Computed values

HSE06 predicts that N_O in low-density a-InGaZnO4 (5.24 g/cm³) (O site with Ga–O = 1.83 Å, Zn–O = 1.98 Å and In–O = 2.05 Å before defect formation) (remark: a learned potential made the glass; not checked against measurements, and a related check on crystals missed; one site in one model) has a ΔE_rxn of O vacancy filling (½N2 reference, charge 0 → -1, E_F = E_C, negative when favored) of 0.75 eV and a ΔE_rxn of O vacancy filling (½N2 reference, charge +2 → -1, E_F = E_C, negative when favored) of -0.40 eV.